monoclinic indium germanate, strained +2.4% in shear between [100] and [010]
functional: HSE
lowest optical phonon frequency at Γ (imaginary shown as negative): 43.12 cm⁻¹

Rh<sub>2</sub>HfLa in P4/mmm
functional: GGA-PBEsol
lowest optical phonon frequency at Γ (imaginary shown as negative): 59.98 cm⁻¹
phonon-limited basal-plane resistivity at 300 K: 57.60 micro-ohm cm
c-axis electron-phonon resistivity at 300 K: 56.68 micro-ohm cm
electron-phonon interaction constant lambda: 1.078
mean free path of electrons at 300 K: 2.261 nm

YLiCl<sub>4</sub> in C2/m, +1% uniaxial strain parallel to [010]
functional: PET-OMat-S+D3(BJ) (machine-learned potential)
lowest optical phonon frequency at Γ (imaginary shown as negative): 73.36 cm⁻¹

CdHg<sub>3</sub>Te<sub>4</sub> in P-43m
functional: GGA-PBEsol
lowest optical phonon frequency at Γ (imaginary shown as negative): 18.46 cm⁻¹
orientation-averaged phonon thermal conductivity at 300 K: 1.620 W/mK
lattice thermal conductivity (κ<sub>xx</sub> + κ<sub>yy</sub> + κ<sub>zz</sub>)/3 at 300 K with one isotope per element: 1.626 W/mK